Calculated properties

single Ni adatom on 1.5% biaxially tensile-strained Cu(100)
functional: transition-state theory on r²SCAN+rVV10
remark: not checked against measurements; the prefactor is assumed, and may be tenfold off
k$_{ex}$ per path, adatom ↔ surface atom (T = 25 °C): 32 s⁻¹
k$_{ex}$ per path, adatom ↔ surface atom (T = 100 °C): 5300 s⁻¹
k$_{ex}$ per path, adatom ↔ surface atom (T = 250 °C): 1.8e+06 s⁻¹
k$_{ex}$ per path, adatom ↔ surface atom (T = 400 °C): 4.5e+07 s⁻¹